Calculated properties

At the PBE level, the Zn_Co defect in CaF2-type CoSi2 (1-in-8 replacement) (remark: doubtful: it includes the strain energy of another functional's geometry) shows an energy of substitution of 2.1 eV. At the r2SCAN+rVV10 level, W substituting for Cr in Rb3Cr2Cl9 (P63/mmc) (1 in 4) (remark: doubtful) shows an energy of substitution of 2.6 eV. According to r²SCAN, the Br_Se defect in Hg2SSe (P3m1) (1-in-9 replacement) has an energy of substitution of -0.3 eV. At the PBE level, the Si_Ga defect in GaBP2 (R3m) (biaxial ε_∥ = +1% in (0001) ({111} in cubic indices), 1/7 substitution) (remark: doubtful) shows an energy of substitution of 0.7 eV. According to MACE-MPA-0 (machine-learned potential), S substituting for N in w-BN (P63mc) (1 in 18) has an energy of substitution of 6.3 eV. At the SevenNet-0+D3(BJ) (machine-learned potential) level, the Nb_Ta defect in Ta2O5 (Cmmm) (1-in-8 replacement) shows an energy of substitution of 1.2 eV. At the revTPSS level, the P_As defect (site 3 of 5) in GaIn4As5 (R3m) (1-in-20 replacement) (remark: doubtful: it includes the strain energy of another functional's geometry) shows an energy of substitution of 0.2 eV. At the r²SCAN level, the N_O defect in cubic ReO3 (1-in-24 replacement) shows an energy of substitution of 2.9 eV. According to r²SCAN, the Zr_Hf defect (site 2 of 2) in TiHf4N5 (I4/mmm) (1-in-20 replacement) has an energy of substitution of -0.1 eV. At the PBE level, the N_O defect (site 1 of 2) in Ti3O (P-31c) (1-in-12 replacement) shows an energy of substitution of 1.7 eV. At the PET-OMAD-S (machine-learned potential) level, the Ta_Nb defect in Al2Ru4NbTi (R-3m) (1-in-4 replacement) shows an energy of substitution of -0.3 eV. According to TPSS, the Bi_Sb defect in Al4As3Sb (Pmm2) (1-in-4 replacement) (remark: doubtful: it includes the strain energy of another functional's geometry) has an energy of substitution of 0.7 eV. According to PBE, Fe substituting for Nb in Ba2ZrNbO6 (Fm-3m) (1 in 4) (remark: doubtful) has an energy of substitution of 3.2 eV. At the optB86b-vdW level, Ga substituting for Ge in Co3NiGeSi3 (R3) (1 in 4) (remark: doubtful: it includes the strain energy of another functional's geometry) shows an energy of substitution of -0.6 eV. According to r2SCAN+D3(BJ)-ATM, the Sn_Ga defect in a sheet of GaTeCl (1-in-12 replacement) (remark: doubtful: it includes the strain energy of another functional's geometry) has an energy of substitution of 1.4 eV. At the r²SCAN level, the Ru_Re defect (site 2 of 4) in Re2MoSe4 (P1) (1-in-8 replacement) shows an energy of substitution of 0.7 eV. At the r²SCAN level, the Sn_Si defect (8-fold site) in EuCsSi4 (Pmmm) (1-in-16 replacement) (remark: doubtful: it includes the strain energy of another functional's geometry) shows an energy of substitution of -0.2 eV. According to WC, the Pb_In defect in CuAu-type InCuSe2 (1-in-8 replacement) (remark: doubtful: it includes the strain energy of another functional's geometry) has an energy of substitution of 1.0 eV. According to PET-OMat-S (machine-learned potential), the P_C defect (site 1 of 2) in graphite (C) (P63/mmc) (1-in-36 replacement) (remark: doubtful: it includes the strain energy of another functional's geometry) has an energy of substitution of 3.1 eV. At the r²SCAN level, the Ge_Si defect (site 1 of 2) in ScSi2TaO8 (I-4m2) (1-in-6 replacement) shows an energy of substitution of 4.0 eV. At the r²SCAN level, the Mg_Al defect (site 2 of 4) in Al2GaInN4 (Cm) (1-in-8 replacement) shows an energy of substitution of 3.1 eV. According to PBE+D3(BJ), the Se_S defect (site 1 of 3) in Bi4S3Te3 (Cm) (1-in-9 replacement) has an energy of substitution of 0.2 eV. According to MACE-MPA-0 (machine-learned potential), Zn substituting for Co (site 2 of 2) in Co3NiSi8 (Pmmm) (1 in 6) has an energy of substitution of 3.4 eV. At the PBEsol level, W substituting for Ta in TaAl3 (Cmmm) (1 in 9) shows an energy of substitution of 0.6 eV. According to PBEsol, the Si_Pb defect in Pb3La5Cl (P63/mcm) (1-in-12 replacement) has an energy of substitution of 0.2 eV. At the PBE level, the Te_P defect in hexagonal Na3P (1-in-6 replacement) (remark: doubtful: it includes the strain energy of another functional's geometry) shows an energy of substitution of -0.7 eV. According to PBE+D3(BJ), the O_N defect (site 4 of 4) in Ga3AlN4 (P3m1) (1-in-16 replacement) (remark: doubtful: it includes the strain energy of another functional's geometry) has an energy of substitution of -0.9 eV. At the PBEsol level, the In_Pb defect in PbLi3 (Fm-3m) (1-in-8 replacement) (remark: doubtful) shows an energy of substitution of 0.3 eV. According to PBEsol, the P_Si defect in diamond cubic Si (Fd-3m) (1-in-32 replacement) has an energy of substitution of 0.1 eV. At the SevenNet-0 (machine-learned potential) level, the In_Mg defect in Al3GaMg2O8 (C2/m) (1-in-4 replacement) shows an energy of substitution of 5.4 eV. At the PET-OMat-S (machine-learned potential) level, Pb substituting for Hg in Mg2Hg (Pnma) (1 in 8) shows an energy of substitution of 0.5 eV. According to PBE, the W_In defect (site 3 of 3) in GaIn3O6 (R3) (1-in-12 replacement) (remark: doubtful) has an energy of substitution of 1.1 eV.